First-principles data

## (101)-oriented α-cristobalite SiO$_2$ with 4.9 single surface silanol groups per square nanometer, etch step (*O)2(*S)SiF + CH3F(g) → (*O)2SiF2 + *S(CH3) (CH3F breaking the Si-S back bond; S in place of one of the site's O neighbours), 1.63 nm² cell
transition-state theory on RPBE//r2SCAN+rVV10 results
remark: r2SCAN+rVV10 missed its lab check on barriers
log10 of the forward rate per vacant site (s⁻¹) from the gas at a reactant partial pressure of 1 Torr and 25 °C: -28.8
log10 of the forward rate per vacant site (s⁻¹) from the gas at a reactant partial pressure of 1 Torr and 250 °C: -15.7
log10 of the forward rate per vacant site (s⁻¹) from the gas at a reactant partial pressure of 1 Torr and 600 °C: -8.6

## H-Si(100) surface (2×1, 1 H on each dimer atom), etch step (*Si)2(*SiH)SiH + NF2(g) → (*Si)2(*SiH)Si• + NHF2(g) (NF2• taking H), 1.18 nm² cell
transition-state theory on HSE06-D3(BJ)//r2SCAN+rVV10 with a CCSD(T) cluster correction results
remark: this method missed its lab check on barriers; semilocal DFT tends to lower or remove radicals' barriers
log10 of the forward rate per vacant site (s⁻¹) from the gas at a reactant partial pressure of 1 Torr and 25 °C: -7.7
log10 of the forward rate per vacant site (s⁻¹) from the gas at a reactant partial pressure of 1 Torr and 250 °C: -3.3
log10 of the forward rate per vacant site (s⁻¹) from the gas at a reactant partial pressure of 1 Torr and 600 °C: -0.7
log10 of the elementary-step rate constant in s⁻¹ from the adsorbed state at T = 25 °C: 0.9

## otherwise H-covered Si(001)-2×1, with one Ge atom in the nearest like top site that isn't bonded to the site, reaction Si2H6(g) → SiH3* + SiH3* (dissociative adsorption) at the two atoms of one dimer (bare Si and bare Si), 2.36 nm² cell
transition-state theory on HSE06-D3(BJ)//r2SCAN+rVV10 results
remark: r2SCAN+rVV10 missed its lab check on barriers
log10 of the rate in s⁻¹ per unoccupied site for gas-phase reactant at 1 Torr crossing the barrier at 400 °C: 3.0
log10 of the rate in s⁻¹ per unoccupied site for gas-phase reactant at 1 Torr crossing the barrier at 600 °C: 2.8
log10 of the rate in s⁻¹ per unoccupied site for gas-phase reactant at 1 Torr crossing the barrier at 800 °C: 2.6
log10 of the rate in s⁻¹ per unoccupied site for gas-phase reactant at 1 Torr crossing the barrier at 1000 °C: 2.6
log10 k$_{ads}$→TS (k in s⁻¹) at 400 °C: 9.5
log10 k$_{ads}$→TS (k in s⁻¹) at 600 °C: 10.0